First-principles data

rocksalt holmium monophosphide
functional: DFT-r2SCAN
mean Bader basin volume (Ho): 15.7 Å³
mean Bader basin volume (P): 29.0 Å³

C7H16N2O4 [P21]
functional: r2SCAN+rVV10
energy above hull: 100 meV/atom
cohesive energy: 4.34 eV/atom
density: 1.42 g/cm³

MgV4S8 [F-43m]
functional: DFT-HSE06
calculated band gap: 1.65 eV

BiS2Se3Y6 [#12]
functional: DFT-r2SCAN
width of hyperbolic range: 0.00 eV
mean interband ε2 from 800 to 2500 nm: 28